| Formula | Space group | System | Functional | Remark | Result |
|---|---|---|---|---|---|
| monoclinic Ni3PdAu3In2 | Cm | - | r²SCAN | - | N(E) within ~0.4 eV of EF 0.619 states/eV per atom; shear modulus (VRH average) 29.65 GPa; E_VRH 83.67 GPa; energy relative to the composition-weighted average of Pd4Au3In2 and Ni4Au3In2 in their C2/m forms 19.18 meV per atom; polycrystalline Poisson's ratio ν (Hill average) 0.411; longitudinal wave speed cL in a polycrystal 3.849 km s⁻¹ |
| tetragonal RhNi4(110) surface | I4/m | 7.9 Å thick | r²SCAN | - | WF 4.4 eV |
| orthorhombic Zr4PtGa3 | Pmm2 | Pd-for-Pt substitution (Pd_Pt), 1-in-4 replacement | HSE | - | energy of substitution 1.0 eV |
| orthorhombic Ca2GeS4(010) surface | Fddd | 12.1 Å thick | HSE | - | ionisation energy 6.8 eV |
| orthorhombic WTiO4(100) surface | P2_12_12 | 7.0 Å thick | GGA-PBEsol | - | surface energy γ 1.4 J m⁻² |
| Cd5S2Se2Te | Cm | (010) surface, 8.6 Å film | HSE | - | electron affinity 3.9 eV |
| tetragonal TaRuRhGa | I-4m2 | Ge-for-Ga substitution (Ge_Ga), 1-in-8 replacement | r2SCAN+SOC | - | energy of substitution 0.6 eV |
| A15 Nb3Te | - | Cl-for-Te substitution (Cl_Te), 1-in-16 replacement | MACE-MPA-0 (machine-learned potential) | - | energy of substitution 2.2 eV |
| tetragonal SrPd2ZnAl(100) surface | I-4m2 | 6.3 Å thick | r²SCAN | - | surface energy γ 1.0 J m⁻² |
| Ba2SrCaTe4 | P2/m | - | B3LYP | - | computed band-gap energy 2.8 eV |
| orthorhombic Rh6SnPb | Cmmm | - | PET-MAD-S 1.6 (machine-learned potential) | - | volume per atom 15 Å³ per atom |
| wolframite-type NiWO4 | - | Sb-for-W substitution (Sb_W), 1-in-4 replacement | r²SCAN | not the ground state | net μ_spin per cell 7 Bohr magnetons; maximum local spin moment 1.656 Bohr magnetons |
| Ca3Mg2Al7 | C2/m | (100) surface, 9.2 Å film | HSE | - | WF 3.4 eV |
| HfTaNb4N6 | P-6m2 | - | GGA-PBEsol | - | bulk elastic modulus 333 GPa |
| D022 TiAl3 | - | Ru-for-Al substitution (Ru_Al) (site 2 of 2), 1-in-27 replacement | r²SCAN | - | a-axis lattice constant 3.838 angstrom; c 8.458 angstrom; mean distance between the dopant and its 12 nearest neighbours 2.755 angstrom; ΔV_atom/V_atom -0.488 % |
| CaRhBi2 | P4/nmm | - | r²SCAN | - | N(E) within ~0.2 eV of EF 0.674 states/eV per atom |